Calculated properties

ScCuOS (space group P4/nmm)
functional: DFT-PBEsol
unit-cell edge length a: 3.602 angstrom
unit-cell edge length c: 8.128 angstrom
crystal density: 4.931 g/cm^3
average nearest-neighbor distance ⟨d<sub>NN</sub>⟩: 2.218 angstrom
minimum interatomic distance: 2.071 angstrom